Calculated properties

[r²SCAN fit to orders] CrF6PdRb (F-43m, no. 216), transition: Curie: Curie-Weiss temperature by the fit to orders = 203 K, magnon bandwidth by the fit to orders = 110 meV, spin-wave stiffness by the fit to orders = 84 meV Å²
[r²SCAN] CsSe2Sm (P6_3/mmc, no. 194) (remark: 4f moments left out): magnetic moment = 0.00 μB/atom
[an optimally tuned hybrid] normal spinel Mg2O4Ti (Fd-3m, no. 227): theoretical band gap = 7.39 eV
[r²SCAN+rVV10] KNb3Te6 (P-62m, no. 189): shear modulus = 14 GPa, Young's modulus = 35 GPa
[r²SCAN+rVV10] S13Sn3 (P2_1/m, no. 11): density = 3.26 g/cm³, energy above competing phases = 23 meV/atom, cohesive energy = 3.42 eV/atom
[r²SCAN] OsTa3 (Fm-3m, no. 225): shear modulus = 99 GPa, Young's modulus = 265 GPa
[r²SCAN] CaCeF6 (Amm2, no. 38), NSP calculation: volume = 12.7 Å³/atom
[PBE] CuMnNi2 (I4/mmm, no. 139): volume = 11.6 Å³/atom
[r²SCAN+U+rVV10] Cl6NbRb2V (P-3m1, no. 164): volume = 25.6 Å³/atom
[r²SCAN] CdCsKO2 (C2/c, no. 15): density = 4.74 g/cm³, energy above competing phases = 1 meV/atom, cohesive energy = 2.93 eV/atom
[r²SCAN+rVV10] CLi2N2 (Pnnm, no. 58): formation energy = -0.75 eV/atom
[r²SCAN] Cs2UO4 (I4/mmm): shear modulus = 24 GPa, Young's modulus = 62 GPa
[HSE06] RaSnSe2 (Cm): theoretical least direct gap = 1.15 eV
[HSE06] Cu3S3Sc (R-3, no. 148): theoretical band gap = 2.10 eV [lab value: Cu3S3Sc (trigonal, P-3): band gap 1.86 eV (thermal gap from conductivity)]
[r²SCAN] Ba2NiGe3 (P6/mmm): density = 5.82 g/cm³, energy above competing phases = 32 meV/atom, cohesive energy = 3.98 eV/atom, states at Fermi level = 0.47 per eV per atom
[r²SCAN] NTi9 (P-31m, no. 162): formation energy = -0.40 eV/atom
[r²SCAN+rVV10] BrCl2CuK (I4/mcm, no. 140): density = 3.51 g/cm³, cohesive energy = 3.11 eV/atom, states at Fermi level = 0.186 per eV per atom
[PBE] HfMo2Ta (Fm-3m, no. 225): bulk modulus = 194 GPa
[r²SCAN] Pd4InSb12 (Im-3): volume = 25.6 Å³/atom
[r²SCAN+rVV10] BaO6Ru2 (P-31m, no. 162): volume = 14.7 Å³/atom
[PBE] vacancy-ordered double perovskite Cs2TeCl6 (Fm-3m): magnetic moment = 0.00 μB/atom
[r²SCAN] RbLaRu2O7 (P4/mmm): formation energy = -1.85 eV/atom
[r²SCAN+rVV10] O12SrTl2V4 (P4/mmm, no. 123): formation energy = -2.44 eV/atom
[r²SCAN+rVV10] tetragonal BiClO (P4/nmm, no. 129): magnetic moment = 0.00 μB/atom
[r²SCAN+U+rVV10] Cl4KMn (P2_1/c, no. 14): formation energy = -1.57 eV/atom
[HSE06] P7Rb3 (R3c, no. 161): theoretical band gap = 3.02 eV
[r²SCAN+U] Mg3O5V2 (C2/m, no. 12): magnetic moment = 0.00 μB/atom
[PBE+U linear response] CoF4Rb (P4/mmm, no. 123), transition: Néel: Curie-Weiss temperature by linear response = -491 K, magnon bandwidth by linear response = 72 meV, magnon speed by linear response = 29.7 km/s
[r²SCAN] Cu2GdGe2Lu (P3m1, no. 156): bulk modulus = 96 GPa
[r²SCAN+rVV10] ZrB6O9Te2 (P321): magnetic moment = 0.00 μB/atom
[r²SCAN] HfWN3 (Cmcm): volume = 10.5 Å³/atom
[r²SCAN+rVV10] Be2MnP2 (P-4m2, no. 115): formation energy = -0.38 eV/atom